First-principles data

amorphous InGaZnO4 of low density (5.53 g/cm³), In atom (bonded to 5 O at 2.08 to 2.14 Å), defect-free, quenched sample 2 by HSE06 on r2SCAN geometries (remark: such values missed their lab check, which had only other elements; a learned potential made the glass) => ¹¹⁵In NMR quadrupolar coupling parameter C_Q -220 MHz
Li+V co-substituted AlN in the zinc blende structure (cation site fractions: Li 16.7%, V 16.7%), fully relaxed, single Al₃₂Li₈V₈N₄₈ SQS by GGA-PBEsol (remark: not checked against measurements; a structure wasn't relaxed in its final electronic state; a structure has almost no gap, so the k-mesh may be too coarse; an electronic state is unsure; sensitive to the k-mesh or electronic state) => ΔE relative to wurtzite 12.6 meV per formula unit